Simulation summary

Crystal	Symmetry	System	Functional	Remark	Result	observed
6-cation-layer (10-11) free-standing slab of La2O3 in the hexagonal P-3m1 phase	-	indexed on a 3.9 × 3.9 × 6.1 Å cell, 2×1 cell, with 3 HF taken up on each face per 55 Å² cell	one-shot HSE06 on r²SCAN+rVV10 orbitals and geometries	not checked against measurements	surface energy per unit area (mean of both faces, relative to the crystal and free HF at 0 K) -1.08 J/m2; ΔE with bulk hexagonal (P-3m1) and free HF at 0 K as references -306.1 meV per cation; average adsorption energy E_ads per HF molecule, referenced to the clean slab (negative if favourable) -2.591 eV	-
unsupported (111) nanosheet comprising 10 cationic layers of orthorhombic Pca21-Hf0.5Zr0.5O2	-	polar axis c, Hf and Zr in alternate planes, with 1 × (OH⁻ added on the positive face and H⁺ added on the negative face) per 45 Å² cell	r²SCAN on r²SCAN+rVV10 geometries	not checked against measurements	surface energy per unit area (mean of both faces, relative to the crystal and free H2O at 0 K) 1.01 J/m2; energy with respect to the bulk monoclinic (P21/c) phase and isolated H2O at 0 K 198.4 meV per cation; total energy of the corresponding bulk phase relative to the bulk m-phase (P21/c) 54.6 meV per cation; ΔE_rxn per pair of charges added to the faces (clean-slab reference, H2O consumed, exothermic if negative) -3.074 eV	-
unsupported 8-cation-layer ZrO2 (011) slab cleaved from the centrosymmetric orthorhombic Pbcn phase	-	indexed on a 5.0 × 5.6 × 5.2 Å cell, bare	HSE06 on r²SCAN+rVV10 geometries	not checked against measurements; the Pbcn crystal isn't quite a minimum; it may have no barrier to the lower form; only metastable	surface energy per unit area (mean of both faces) 1.62 J/m2	-
tungsten disilicide (WSi2)	-	(320) slab, C11b structure, unreconstructed, vicinal to (110)	PBEsol	not checked against measurements	surface energy per unit area 2.70 J/m2	-
rhodium metal (Rh)	Fm-3m, cubic	(13 11 -1)-oriented surface, unreconstructed, vicinal to (110)	r²SCAN+rVV10 on rescaled PBEsol geometries	not checked against measurements; run without spin, though a magnetic state lies lower	surface energy per unit area 3.07 J/m2	-
unsupported slab model of β-Ga2O3(010) built from 10 cation layers of the C2/m crystal	-	indexed on a 12.2 × 3.0 × 5.8 Å cell, with 3 × (O added as a peroxide) on each face per 69 Å² cell	PBEsol on r²SCAN+rVV10 geometries	not checked against measurements	surface energy per unit area (mean of both faces, relative to the crystal and free O2 at 0 K) 1.66 J/m2; energy relative to the bulk β (C2/m) phase and free O2 at 0 K 357.6 meV per cation; peroxide formation energy per added O, referenced to the clean slab and O2 (negative = exothermic) 0.426 eV; unsigned vacuum potential jump ΔV_vac between opposite faces 0.00 eV	-
free-standing (110)-cut membrane of rutile-structured GeO2 (P42/mnm) comprising 4 cationic layers	-	2×1 cell, with 2 HF taken up on each face per 36 Å² cell	r²SCAN on r²SCAN+rVV10 geometries	not checked against measurements	surface energy per unit area (mean of both faces, relative to the crystal and free HF at 0 K) -0.31 J/m2; relative energy (bulk P42/mnm rutile plus free HF at 0 K taken as zero) -85.7 meV per cation; average adsorption energy E_ads per HF molecule, referenced to the clean slab (negative if favourable) -1.636 eV	-
a free-standing (101) film of 3 cation layers cut from tetragonal (P42/nmc) HfO2	-	indexed on a 3.6 × 3.6 × 5.2 Å cell, bare	r²SCAN+rVV10	not checked against measurements; it may have no barrier to the lower form; only metastable	surface energy per unit area (mean of both faces) 1.54 J/m2; energy measured from that of the bulk P21/c monoclinic structure 845.3 meV per cation; E − E_min (E_min: lowest energy found for this film) 21 meV per cation; unsigned vacuum potential jump ΔV_vac between opposite faces 0.00 eV	-
Ni	Fm-3m	(111) surface, unreconstructed	RPBE on rescaled PBEsol geometries	not checked against measurements	surface energy per unit area 1.68 J/m2	Ni (Fm-3m): mean surface energy 1.9 J/m² (at high temperature, weighted wire creep)